First-principles data

Compound & Functional & Nearest surface Ru distance from adsorbate O [angstrom] & Nearest surface Ru distance from adsorbate C [angstrom] & O–C bond distance in the adsorbate [angstrom] & Internal C-C bond length of the adsorbate [angstrom] & C–F bond distance in the adsorbate [angstrom] \\
\hline
CFCO adsorbed on Ru(0001) & rev-vdW-DF2 & 2.19 & 2.11 & 1.28 & 1.46 & 1.36 \\